Calculated properties

Compound & Symmetry & Case & Method & Total magnetic moment per atom [μB per atom] \\
\hline
Cs1 F6 Fe1 & R3̄m & constrained to the CsOsF₆ lattice & r2SCAN+SOC & 0.37 \\